Simulation summary

Sr2TiSnO6 (P4/mmm) (at 16 GPa) was studied in CHGNet 0.3.0+D3(BJ) (machine-learned potential), where its V/N equals 11.8 Å³ per atom.
Co2Pt3Ni (C2/m) (-1.5% biaxial strain in the (001) plane) was studied in EAM (force field), where its V/N equals 12.7 Å³ per atom.